Simulation summary

compound; case; functional; remark; result
CH3C(CH2)(CH3)N on Si-terminated Mo3Si(110) with 14.8 N atoms per nm² preadsorbed; slab area 1.35 × 10⁻¹⁴ cm² per cell; rev-vdW-DF2; "the surface itself rearranges; the layer rearranges into a lower form than its reference; the layer has a lower arrangement that the search missed; may include a further rebuilding of the surface"; "shortest interfacial C–Si bond, adsorbate C to surface Si 1.87 Å; shortest interfacial N–Si bond, adsorbate N to surface Si 1.71 Å; shortest interfacial N–Mo bond, adsorbate N to surface Mo 2.14 Å; maximum C-C bond length within the adsorbate 1.57 Å; d(C–N) in the adsorbate 1.49 Å"
EtCpH adsorbed on Ni/Si-terminated NiSi(111) precovered with 1.9 (EtCp) per nm²; 1.54 nm² cell, EtCpH: 1-ethylcyclopentadiene; rev-vdW-DF2; -; "shortest interfacial C–Si bond, adsorbate C to surface Si 1.90 Å; shortest interfacial C–Ni bond, adsorbate C to surface Ni 2.10 Å; maximum C-C bond length within the adsorbate 1.54 Å"